Simulation summary

DFT-HSE06 run on orthorhombic Hf3TaNi2(110) surface (Fmm2, no. 42), 8.8 Å film finished: work function = 3.91 eV
DFT-HSE06 run on tetragonal Sr4In2Au6SnGe7 (I-42m, no. 121) finished: calculated band gap = 0.00 eV
DFT-HSE06 run on monoclinic InAl3P3As (Pm, no. 6) finished: mean distance from Al to its 4 nearest neighbours = 2.406 Å
DFT-PBEsol run on hexagonal Sc3O (P6322, no. 182), N(i) (q = 0) center, 24-atom cell, O-rich finished: formation energy = -3.69 eV